At the PBEsol level, 4H-silicon carbide (P63mc (form 1) before relaxation) shows an energy relative to the P3m1 structure of -0.56 meV/atom.